DFT results

* bilayer of α-In2Se3-type Al2Se3 (fourfold side up) on α-In2Se3-type Al2Se3 (fourfold side down) midway between AbBcA BaCcB and AbBcA CbAaC stacking, atomic planes listed from the bottom, A/B/C for anions and a/b/c for cations: rev-vdW-DF2 (remark: not checked against measurements; sensitive to the choice of valence shells) energy difference relative to the AbBcA BaCcB stacking configuration 15.53 meV per unit cell, interlayer separation measured between the facing planes of atoms 3.336 Å